RbTlTaSBr₅ (space group Imm2)
functional: PET-MAD-S 1.6 (machine-learned potential)
E_mix (ref. Tl₂TaSBr₅ and Rb₂TaSBr₅, both I4mm): -3.126 meV per atom

(010)-oriented Mg₂Ta₂O₇ surface (space group P1̄), 5.1 Å thick layer
functional: TASK
calculated smallest valence-to-conduction band gap at the same k-point: 5.437 eV

(0001)-oriented Fr₃As surface (space group P6₃/mmc), 5.7 Å thick layer
functional: HSE06 hybrid DFT
EA: 1.7 eV

In₄PAs₂Sb (space group P4̄2m), neutral Va_P, vs. pure elements, 32 atoms/cell
functional: DFT-LDA
remark: doubtful: it includes the strain energy of another functional's geometry
formation energy: 2.4 eV

ordered Mg₀.₇₅Zn₀.₂₅Cu₂ (space group Cm), neutral Va_Cu (site 2 of 6), vs. pure elements, 36 atoms/cell
functional: r2SCAN meta-GGA
formation energy: 1.2 eV

Pt7Pd2 (space group P-31m), (0001) surface, 20.3 Å film
functional: HISS
electron work function: 6.0 eV

MnV2Co6Ge3 (space group Immm)
functional: DFT (PBEsol)
E_mix (ref. MnCo₂Ge and VCo₂Ge, both Fm3̄m): -6.251 meV per atom
Poisson's ratio from the Hill-averaged bulk and shear moduli: 0.324
longitudinal sound speed in the polycrystalline material: 6.237 km s⁻¹
transverse elastic wave velocity in the polycrystal: 3.186 km s⁻¹
θ_D from elastic constants: 470.9 K

MnPd14Au (space group P4/mmm), Ni substituting for Pd (site 3 of 5), 1 in 28
functional: DFT (PBEsol)
unit-cell parameter a: 5.483 Å
cell parameter along the c axis: 7.747 Å
mean dopant-site bond length (CN = 12): 2.710 Å
lattice volume change on a per-atom basis: -0.716 %

Ta₃RuSe₈ (space group Cm), I_Se (site 2 of 4), 1 in every 16 substituted
functional: HSEsol
remark: doubtful: a reported test of magnetic order or of stability may not show what is said of it
density of states within about 0.4 eV of the Fermi energy: 0.188 states/eV per atom

In₃Al₂As₃Sb₂ (space group Imm2)
functional: HISS
calculated band gap: 1.2 eV

Lu₂O₃ (lutetium sesquioxide) (space group R3̄c), (101̄1) slab, 9.2 Å thick layer
functional: r2SCAN meta-GGA
specific surface energy: 2.0 J m-2

LaCo2Ga5 (space group Immm), (100) surface, 4.0 Å film
functional: r2SCAN+rVV10
specific surface energy: 1.5 J m-2

(112̄0)-oriented YbAl₂Si₂ surface (space group P3̄m1), 16.5 Å thick layer
functional: HSE06 hybrid DFT
remark: doubtful
density of states within about 0.2 eV of the Fermi energy: 0.057 states/eV per atom

stannite CZGeSe (space group I4̄2m), Al_Ge, 1 in every 4 substituted
functional: rVV10
remark: doubtful: it includes the strain energy of another functional's geometry
substitution energy: -1.6 eV

Zr₄CuC₂ (space group Cmcm), neutral Bᵢ, vs. pure elements, 28 atoms/cell
functional: MS1
remark: doubtful: it includes the strain energy of another functional's geometry
formation energy: 1.2 eV

AcFI₂, two-dimensional crystal
functional: HSE06 hybrid DFT
ionisation energy: 7.4 eV

Cr₅Ir₄ (space group I4/mmm)
functional: r2SCAN meta-GGA
remark: doubtful: two programs disagree under PBEsol
cell volume per atom: 13 Å³ per atom

(001)-oriented Ca₄PtAu surface (space group C2/c), 8.2 Å thick layer
functional: r2SCAN meta-GGA
density of states within about 0.2 eV of the Fermi energy: 0.600 states/eV per atom

WTi2VO8 (space group Cmmm), P substituting for O (next to 2 Ti and 1 V), 1 in 16
functional: r2SCAN meta-GGA
remark: not the ground state
density of states within about 0.4 eV of the Fermi energy: 0.293 states/eV per atom
near-E_F spin polarization: 53.96 %
total spin magnetic moment of the cell: 5 μB
maximum spin magnetic moment on a single atom: 2.103 μB

La₅Ir₂Zn₅ (space group C2/m)
functional: HSE06 hybrid DFT
remark: doubtful: it includes the strain energy of another functional's geometry
formation energy from the elements: -0.5 eV per atom

ZrAu₂Ga, film, in (110) orientation,, approx. thickness 9 Å, Pd instead of the outermost Au
functional: HSE06 hybrid DFT
calculated band gap: 0.0 eV

La₂YNi (space group P4mm), Fe_Ni, 1 in every 8 substituted
functional: SevenNet-l3i5 (machine-learned potential)
substitution energy: 0.6 eV

(100)-oriented Pd₄Ag₃Ga surface (space group I4/mmm), 4.2 Å thick layer
functional: r2SCAN meta-GGA
calculated band gap: 0.0 eV

Hf₂ZrSeTe₅ (space group P3m1)
functional: HSE06+D3(BJ)
density of states within about 0.4 eV of the Fermi energy: 0.183 states/eV per atom

Sr₂Au₄AgSn₃ (space group P4̄m2)
functional: GAM
density of states within about 0.4 eV of the Fermi energy: 0.403 states/eV per atom

(101̄0)-oriented NiAs-type niobium(II) sulfide surface, 11.3 Å thick layer
functional: r2SCAN meta-GGA
specific surface energy: 0.9 J m-2

Fr2Se (space group Fm-3m), (110) surface, 8.9 Å film
functional: r2SCAN meta-GGA
ionisation energy: 3.1 eV

Sr₃VSi₂O₈ (space group P3̄m1), Sn_Si, 1 in every 6 substituted
functional: HSE06 hybrid DFT
calculated largest spacing between adjacent energy levels near the Fermi level: 2.570 eV
calculated energy gap between occupied and unoccupied states: 2.570 eV
total spin magnetic moment of the cell: 9 μB
maximum spin magnetic moment on a single atom: 2.329 μB

(0001)-oriented Ca₂Y₂Au₃ surface (space group R3̄m), 16.3 Å thick layer
functional: DFT (PBEsol)
electron work function: 2.8 eV

Hf₈C₂N₃ (space group C2/m), neutral Va_Hf (next to 2 C and 2 N), vs. pure elements, 26 atoms/cell
functional: r2SCAN meta-GGA
formation energy: 4.8 eV

GaSF, I_S in a sheet, 1 in every 12 substituted
functional: AM05
remark: doubtful
electron work function: 2.9 eV

ordered Mg₀.₅Hg₀.₅I (space group R3̄m)
functional: r2SCAN meta-GGA
cell volume per atom: 43 Å³ per atom